DFT results

Task: estimate the r²SCAN result for RhPt [R-3m].
Answer: reflectivity at 450 nm 76 %, reflectivity at 550 nm 81 %, reflectivity at 633 nm 83 % and reflectivity at 650 nm 83 %

Task: estimate the r2SCAN+rVV10 result for tantalum palladium telluride (Ta2PdTe5) [Cmcm].
Answer: reflectivity at 450 nm 40 %, reflectivity at 550 nm 41 %, reflectivity at 633 nm 38 % and reflectivity at 650 nm 38 %

Q: What does r²SCAN give for the Zr-Cu compound ZrCu3 [Pmmn]?
A: The reflectivity at 450 nm is 52 %, the reflectivity at 550 nm is 48 %, the reflectivity at 633 nm is 52 % and the reflectivity at 650 nm is 52 %.

Q: What does r²SCAN give for the Zr-Ni-Pd-Sn compound ZrNiPdSn [F-43m]?
A: The reflectivity at 450 nm is 42 %, the reflectivity at 550 nm is 45 %, the reflectivity at 633 nm is 45 % and the reflectivity at 650 nm is 45 %.

Task: estimate the r²SCAN result for YOsGeSi [P21/m].
Answer: reflectivity at 450 nm 43 %, reflectivity at 550 nm 40 %, reflectivity at 633 nm 41 % and reflectivity at 650 nm 41 %

Task: estimate the r²SCAN result for RhPdPt6 [P4/mmm].
Answer: reflectivity at 450 nm 71 %, reflectivity at 550 nm 76 %, reflectivity at 633 nm 76 % and reflectivity at 650 nm 76 %

Task: estimate the r²SCAN result for NiPtCuSn [Pmmm].
Answer: reflectivity at 450 nm 53 %, reflectivity at 550 nm 56 %, reflectivity at 633 nm 59 % and reflectivity at 650 nm 58 %

Task: estimate the r²SCAN result for the Cr-Co-Al compound CrCoAl5 [P4/mmm].
Answer: reflectivity at 450 nm 49 %, reflectivity at 550 nm 46 %, reflectivity at 633 nm 50 % and reflectivity at 650 nm 51 %